ScAlO3 perovskite (space group Pnma), +0.75% biaxial strain in the (010) plane / mBJ / computed energy band gap: 5.69 eV
monoclinic TiIr3Si3Ge (space group Pm, #6) / SevenNet-0 (machine-learned potential) (remark: doubtful: it relaxed to a cell whose proportions differ from the given one's by over 8%) / E_form: -0.67 eV/atom
trigonal AuAlTe2 (space group P3m1, #156), -2.4% (0001) biaxial strain / DFT-PBEsol / volume: 29.4 Å^3/atom
tetragonal HfH2 / DFT-PBEsol / electronic density of states near the Fermi level (within about 0.2 eV): 0.167 states/eV per atom / ⟨v_F⟩: 5.185 10⁵ m/s / modulus of rigidity (Hill average): 34.82 GPa / isotropic Young's modulus in the Voigt–Reuss–Hill (VRH) scheme: 97.30 GPa / C11: 257.6 GPa / C12: 114.5 GPa
cubic Cs2VPbBr6 (space group Fm-3m, #225) / DFT-PBE / maximum local spin moment: 2.458 μ_B
monoclinic InGaSiO4 (space group C2/m, #12) / DFT-r2SCAN / E_form: -1.89 eV/atom
hexagonal LaKO2 (space group P63/mmc, #194) / SCAN (remark: doubtful: it includes the strain energy of another functional's geometry) / E_form: -2.73 eV/atom
chalcopyrite BeGeP2, +1.5% [001] uniaxial strain / DFT-PBEsol / mean lateral strain ε_lat: -0.394 %
monoclinic ordered Hf0.5Zr0.5Cl4 (space group P2, #3), +0.5% (001) biaxial strain / PET-OMAD-S+D3(BJ) (machine-learned potential) / ΔE vs. the undeformed cell: 0.154 meV atom⁻¹ / average in-plane stress (tensile positive): 0.189 GPa
orthorhombic Rb2S3 (space group Cmc21, #36) / HSEsol / computed energy band gap: 2.38 eV
W5MoN6 (space group P-6m2), at 20 GPa / MS2 / volume: 9.7 Å^3/atom
Sc3InAlN5 (space group R3m), +2% biaxial strain in the (0001) plane / PET-OMat-S+D3(BJ) (machine-learned potential) / volume: 11.3 Å^3/atom